{"compound": "Ba2YZrO6", "space_group": "C2/m", "system": "-1.2% biaxial strain in the (001) plane", "method": "DFT-PBEsol", "V/N [Å³ per atom]": 15.3}